Calculated properties

HSE06 on r²SCAN geometries predicts that an H atom (of a hydroxyl; nearest O at 1.009 and 1.59 Å; its O has Ga at 1.95 Å (which has 5 O), Zn at 2.03 Å (5 O), In at 2.26 Å (5 O)) at an O vacancy holding two H (charge +2; as one H on metal and a hydroxyl; the missing O was bonded to 2 In, 1 Ga and 1 Zn; nearest metals Ga at 2.0 Å, In at 2.2 Å, Zn at 2.5 Å, In at 2.5 Å and Zn at 3.2 Å) in InGaZnO4 in the amorphous state (remark: such values missed their lab check, which had only other elements; a learned potential made the glass) has a ²H C_Q of 0.171 MHz and a quadrupolar asymmetry parameter ηQ of 0.02.